DFT results

Formula	System	Theory	Remark	Only stable charge state within the gap of amorphous InGaZn4O7 [e]
an O vacancy with added F near the interface of amorphous Al2O3 on amorphous InGaZn4O7	6.4 Å into the amorphous InGaZn4O7 from interface 1	HISS	one site in one model; shallow levels aren't counted	1
near-interfacial V_O in an amorphous HfO2/InGaZn4O7 bilayer, both layers amorphous	2.7 Å from interface 1 on the amorphous InGaZn4O7 side	r2SCAN meta-GGA	one site in one model; shallow levels aren't counted; includes a wider rearrangement of the stack; a lower structure may be missing	2